{"compound": "orthorhombic tridymite (SiO2)", "space_group": "C2221", "system": "(110) surface, 4.4 Å film", "method": "DFT-HSE06", "calculated band gap Eg [eV]": 7.27, "experiment": "bulk SiO2 (quartz, P3121): band gap = 9.0 eV (approximate)"}
{"compound": "trigonal HfNbAlC", "space_group": "P-3m1, no. 164", "system": "B(C) center (next to 6 Nb), site fraction 1/8", "method": "DFT (LDA)", "remark": "doubtful: it includes the strain energy of another functional's geometry", "substitutional energy [eV]": 0.44}